Simulation summary

## amorphous InGaZnO4, Zn atom (with a share of the trapped electrons; neighbours O at 1.95 and 1.97 Å; H at 1.61 Å; nearest metal In at 2.63 Å; 1.61 Å from the defect) at an O vacancy holding one H (charge -1; as H on metal; the missing O was bonded to 2 In and 2 Zn; nearest metals Zn at 1.8 Å, Zn at 2.0 Å, In at 2.1 Å, In at 2.6 Å and Zn at 3.8 Å)
LAK ΔSCF on r2SCAN geometries results
remark: not checked against measurements; a learned potential made the glass; it may ionize in a larger cell; metals trap two of the electrons, and in HSE06 such forms are almost never as stable as charge +1; without the cell's charged background, about 0.2 eV higher per unit of positive charge
ΔEB(Zn 2p) with respect to the pristine-film Zn average: -0.05 eV

## one Y adatom on unsupported monolayer 1H-MoS2 with both S sites of one vertical column occupied by O
HSE06+rVV10 on r2SCAN+rVV10 geometries results
remark: not checked against measurements
penetration barrier through the sheet from the most stable site: 3.57 eV

## clean Si(100)-p(2×2) buckled-dimer surface after addition of 6.8 HBr per nm², recoil ejection of SiBr3(SiH) from the surface, single trajectory, recoil energy 7.341 eV, whole SiBr3(SiH) group kicked along the outward surface normal, 2 Si–Si bonds to the surface, group's Si atom 3.10 Å below the topmost atom, 1.18 nm² cell, 0 K
r2SCAN molecular dynamics results
max. SiBr3(SiH) restoring force: 3.33 eV/Å
height gain of the SiBr3(SiH) at peak restoring force: 1.90 Å
θ of ejected SiBr3(SiH) (from the normal, on clearing the surface): 14 degrees
lateral kinetic energy of SiBr3(SiH) as it clears the surface: 0.01 eV
rotational and vibrational kinetic energy of SiBr3(SiH) on leaving the surface: 0.75 eV
slab KE as the SiBr3(SiH) fragment clears the surface: 0.41 eV

## cubic Ni3Si (No. 221), Pd diffusing by the vacancy mechanism, replacing nickel, with a nickel-site vacancy as its partner
RPBE on r2SCAN geometries results
remark: not checked against measurements
Eb(solute–vacancy), with Eb > 0 for attraction: 0.20 eV

## α-cristobalite SiO2(101) surface with 4.9 single silanol groups per nm², N atom (in C7H11HfN; bonded to 2 C and Hf; accepting an H bond from O) of the adsorbed product of the step O-Hf(C5H5)(NMe2)2* + H → O-Hf(C5H5)(NMe2)* + HNMe2 (earlier: HfCp(NMe2)3 binds at O-H and loses NMe2 as HNMe2), surface coverage 0.61 nm⁻²
PBEsol ΔSCF on r2SCAN+rVV10 geometries results
remark: not checked against measurements; the product may have lower forms
nitrogen 1s core-electron binding-energy shift relative to N bonded to 2 C and Hf in gaseous HfCp(NMe2)3, averaged over 3 such atoms: 0.10 eV

## cubic Mo (No. 229), cleavage fracture on a (100) plane decorated with Pd_Mo substitutional defects, 2.52 Pd atoms/nm² (1 per 4 primitive surface cells), charge-neutral supercell, cleaved between atomic layers 1.58 Å apart, Pd on the relaxed cleavage surface
r2SCAN meta-GGA results
remark: r2SCAN probably overstates the clean faces' magnetism
work function Φ (of the face with Pd): 3.76 eV

## adsorbed (CH3)3Ga on a bare IrO2(110) surface, non-dissociative adsorption, θ = 0.83 nm⁻²
r2SCAN+rVV10 results
remark: distant slab atoms move, so it may depend on the cell's size; the thin slab distorts; at best metastable, as a reacted form is lower in r2SCAN+rVV10
closest bonding distance of adsorbate C to surface Ir: 2.42 Å
closest bonding distance of adsorbate H to surface Ir: 1.94 Å
maximum change in C–H bond length upon adsorption: 0.040 Å
maximum change in Ga–C bond length upon adsorption: -0.024 Å

## unmodified gold (111), ordered monolayer of the phosphonic acid C10H6F17O3P (R-PO(OH)2 → RPO3* + H2, R = 1H,1H,2H,2H-perfluorodecyl), packing density 3.43 molecules/nm², 1 per supercell
BEEF-vdW on rev-vdW-DF2 geometries results
remark: this kind of calculation missed its lab check; such changes were mostly too negative; without the herringbone reconstruction
coating-induced work function change: 2.22 eV

## amorphous oxide of Ga and Zn in the atomic ratio 5:1, O atom (bonded to 3 Ga; 3.07 Å from the defect) at an O vacancy holding one H (charge -1; as H on metal; the missing O was bonded to 3 Ga; nearest metals Ga at 1.5 Å, Ga at 1.5 Å, Ga at 1.8 Å, Ga at 3.3 Å and Ga at 3.5 Å)
HSE06 on r2SCAN geometries results
remark: such values missed their lab check; a learned potential made the glass; metals trap two of the electrons
¹⁷O QCC (C_Q): 5.88 MHz

## Mo_Sn-doped Zn2SnO4 (P4122) at 12.5% site fraction, 1.5×10²¹ Mo/cm³, periodic dopants in the neutral charge state, lattice vectors of the r2SCAN-relaxed undoped host, spin-orbit effects omitted
r2SCAN meta-GGA results
remark: not checked against measurements
magnetic moment per dopant atom: 2 Bohr magnetons
μ(Mo): 1.68 Bohr magnetons
magnetic moment on the nearest neighbors of Mo: 0.08 Bohr magnetons

## ZnO, N–Ag defect pair (N_O–Ag_Zn), charge 0, spin 1, about C1 symmetry, nucleus: Zn with 3 O at 1.95 to 1.98 Å and 1 N at 1.97 Å, 1.97 Å from the atom with the most spin
DD-PBE0 on HSE06 geometries results
remark: the ground state is unsure
CQ(⁶⁷Zn): 5.63 MHz
N↑ − N↓ in the atom's Voronoi cell: 0.024 electrons

## gas-phase ligand-exchange reaction TaH(CH3)2Cl2 + SiH4 → TaH2(CH3)Cl2 + SiH3CH3
ωB97X-D3(BJ) results
length of the reacting Ta–C bond in the first reactant: 2.13 Å
first-reactant Mayer bond order for the Ta–C bond that undergoes reaction: 1.10
q_Hirshfeld(Ta) in the first reactant: 0.63 e
length of the reacting Si–H bond in the second reactant: 1.48 Å
Mayer's bond order for the reacting silicon-hydrogen bond in the second-listed reactant: 0.96
net atomic charge of Si in the second reactant from Hirshfeld analysis: 0.29 e